gaseous FeCl(CO)4, name: tetracarbonylchloroiron; B2GP-PLYP-D3(BJ)//ωB97X-D3(BJ) (remark: not checked against measurements; the double hybrid and the other functionals disagree); vertical EA 2.90 eV; AEA 3.83 eV; VDE of the anion 4.55 eV
gaseous Ni(CO)(N2), name: carbonyl(dinitrogen)nickel; CCSD(T)//ωB97X-D3(BJ) (remark: not checked against measurements; spin-contaminated); vertical EA -0.12 eV; AEA 0.14 eV; VDE of the anion 0.20 eV
gaseous MoH2Cl3, name: trichlorodihydridomolybdenum; ωB97M-V//ωB97X-D3(BJ) (remark: not checked against measurements; spin-contaminated); vertical EA 2.04 eV
gaseous CrO2I2, name: diiododioxochromium; PBE0-D3(BJ)//ωB97X-D3(BJ) (remark: not checked against measurements; the double hybrid and the other functionals disagree; probably a little low, as the bonds to iodine come out too short); vertical EA 3.57 eV; VDE of the anion 4.22 eV
gaseous TiF(NH3), name: amminefluorotitanium; CCSD(T)//ωB97X-D3(BJ) (remark: not checked against measurements; a ground state's spin is unsure; spin-contaminated); vertical EA 0.62 eV; AEA 0.68 eV
gaseous NiCpH, name: (cyclopentadienyl)hydridonickel; PBE0-D3(BJ)//ωB97X-D3(BJ) (remark: not checked against measurements; the double hybrid and the other functionals disagree); vertical EA 0.93 eV; AEA 1.16 eV
gaseous VBr4, name: vanadium tetrabromide; PBE0-D3(BJ)//ωB97X-D3(BJ) (remark: not checked against measurements); vertical EA 3.61 eV; AEA 4.04 eV; VDE of the anion 4.32 eV
gaseous Mo(PhEt)(CO), name: carbonyl(ethylbenzene)molybdenum; B2GP-PLYP-D3(BJ)//ωB97X-D3(BJ) (remark: not checked against measurements; an electronic state is unsure); vertical EA 0.57 eV